Simulation summary

Sn-doped Rh Σ5 (310)[001] symmetric tilt grain boundary (fcc), most stable site, solute coverage of 1 atom per 0.91 nm² by r²SCAN -> distance between the tin solute and its closest rhodium neighbor 2.70 Å, net Bader charge of the Sn solute 0.85 e, volume of the Voronoi polyhedron around the Sn solute 16.9 Å³